Simulation summary

Within r2SCAN+rVV10, the (100) surface of MgBeSn2As4 (I-4) is found to have a surface formation energy of 0.98 J m-2.

Within r2SCAN+rVV10, Al2SbP (I-42d) is found to have an elastic shear modulus of 41 GPa and a Young's modulus E of 103 GPa.